Computed values

- cubic perovskite RbPdF3, at 300 K: r2SCAN meta-GGA frequency below which heat is carried (50%) 82 cm-1, frequency below which heat is carried (90%) 237 cm-1
- trigonal SrMgVF6 [P-31c], at 300 K: r2SCAN+U frequency below which heat is carried (50%) 56 cm-1, frequency below which heat is carried (90%) 136 cm-1
- monoclinic SrCa5Se6 [C2/m], at 600 K: r2SCAN+rVV10 frequency below which heat is carried (50%) 58 cm-1, frequency below which heat is carried (90%) 122 cm-1
- tetragonal Sr2NiN2 [I4/mmm], at 300 K: r2SCAN meta-GGA frequency below which heat is carried (50%) 85 cm-1, frequency below which heat is carried (90%) 147 cm-1
- tetragonal GdOCl [P4/nmm], at 600 K: r2SCAN meta-GGA frequency below which heat is carried (50%) 87 cm-1, frequency below which heat is carried (90%) 421 cm-1
- tetragonal Cu2MgO4 [I41/amd], at 300 K: r2SCAN meta-GGA frequency below which heat is carried (50%) 96 cm-1, frequency below which heat is carried (90%) 246 cm-1
- cubic ordered In0.75Al1.25O3 [Ia-3d], at 600 K: r2SCAN meta-GGA frequency below which heat is carried (50%) 59 cm-1, frequency below which heat is carried (90%) 402 cm-1
- CaMnRuO6 [P312], at 600 K: r2SCAN+U frequency below which heat is carried (50%) 75 cm-1, frequency below which heat is carried (90%) 197 cm-1
- ZrFeRhAl [F-43m], at 300 K: r2SCAN meta-GGA frequency below which heat is carried (50%) 103 cm-1, frequency below which heat is carried (90%) 212 cm-1
- Sc6SeO12 [R-3], at 600 K: r2SCAN meta-GGA frequency below which heat is carried (50%) 92 cm-1, frequency below which heat is carried (90%) 293 cm-1
- triclinic Li4MoO5 [P-1], at 300 K: r2SCAN meta-GGA frequency below which heat is carried (50%) 74 cm-1, frequency below which heat is carried (90%) 313 cm-1
- orthorhombic CdSiAsP [I212121], at 600 K: r2SCAN meta-GGA frequency below which heat is carried (50%) 32 cm-1, frequency below which heat is carried (90%) 79 cm-1
- tetragonal Cs2PtCl4 [P4/mmm], at 300 K: r2SCAN+rVV10 frequency below which heat is carried (50%) 22 cm-1, frequency below which heat is carried (90%) 49 cm-1
- MgGeN2 [I-42d], at 600 K: r2SCAN meta-GGA frequency below which heat is carried (50%) 105 cm-1, frequency below which heat is carried (90%) 257 cm-1
- monoclinic LiCrW2O8 [C2/c], at 300 K: r2SCAN+U frequency below which heat is carried (50%) 62 cm-1, frequency below which heat is carried (90%) 223 cm-1
- FeCo3 [Fm-3m], at 300 K: r2SCAN meta-GGA frequency below which heat is carried (50%) 173 cm-1, frequency below which heat is carried (90%) 232 cm-1